crystal	space group	case	method	formation energy [eV]
ordered AlSb₀.₂₅As₀.₇₅	No. 111	neutral As vacancy (site 1 of 2), biaxially strained by +1.5% in the (001) plane, supercell of 64 atoms, pure-element chemical potentials	PET-OMat-S (machine-learned potential)	3.5